First-principles data

compound	symmetry	system	method	remark	result
CuRh3Y2	R-3m, No. 166	-	DFT (PBEsol)	-	N(E) within ~0.4 eV of EF 0.735 states/eV per atom; shear modulus (VRH average) 54.07 GPa; E_Hill 145.3 GPa; stiffness matrix element C11 243.8 GPa; stiffness matrix element C12 115.2 GPa; stiffness matrix element C13 106.8 GPa
Zn5Mg2O7	Imm2, No. 44	substitutional copper impurity at the zinc site (site 1 of 3), site fraction 1/10	r2SCAN meta-GGA	-	substitutional energy 2.5 eV
PdPtFe4	F-43m, No. 216	-	AM05	doubtful: it includes the strain energy of another functional's geometry	formation energy from the elements 0.0 eV atom⁻¹
AlFeO4	I4_1md, No. 109	-	PBEsol+DMFT	not the ground state	highest long-lived on-site d-electron moment in the paramagnetic (PM) phase 2.813 μ_B; largest instantaneous d-shell magnetic moment 3.080 μ_B
Ba2Ag2Cu2SeS3	Cm	-	r²SCAN+SOC	doubtful	electron effective mass m* 0.51 m_e
NaK4At5	R-3m, No. 166	-	PET-MAD-S 1.6 (machine-learned potential)	-	stiffness matrix element C44 7.71 GPa; ν_VRH 0.351; polycrystalline longitudinal sound velocity 1.885 km s⁻¹; vt (polycrystal) 0.903 km s⁻¹; Debye temperature (elastic) 83.57 K
Sn5NiY3	P-62m, No. 189	-	r²SCAN+rVV10	-	N(E) within ~0.2 eV of EF 0.550 states/eV per atom
Zr3CN	Imm2, No. 44	-	r2SCAN meta-GGA	-	N(E) within ~0.4 eV of EF 0.392 states/eV per atom; shear modulus (VRH average) 118.1 GPa; E_Hill 289.8 GPa; energy of mixing ΔE_mix (reference states: Zr3N2 and Zr3C2, both in space group Immm) -24.90 meV per atom; ν_VRH 0.227; polycrystalline longitudinal sound velocity 7.153 km s⁻¹
BaPtSi3	I4mm	-	r2SCAN meta-GGA	-	N(E) within ~0.2 eV of EF 0.328 states/eV per atom
MnGaSn	I4/mmm	-	r2SCAN meta-GGA	-	total magnetic moment per atom 1.2 μB per atom
Pb3S2I2	C2/m, No. 12	-	PET-OMat-S (machine-learned potential)	-	formation energy from the elements -0.7 eV atom⁻¹
BeHgS2	R3m	(11-20) surface, 3.7 Å film	HSE06 hybrid DFT	-	IP 6.9 eV